Computed values

Within r2SCAN+rVV10 on rev-vdW-DF2 geometries, an ordered monolayer of the carboxylic acid C12H24O3 (R-COOH → RCOO* + ½ H2, R = 11-hydroxyundecyl) on clean Ni(111) (4.81 molecules per nm², 1 per cell) (remark: not checked against measurements; uncertain by about 0.2 μB) is found to have a m_spin(coated FM slab) − m_spin(uncoated FM slab) of 0.0 μB per molecule.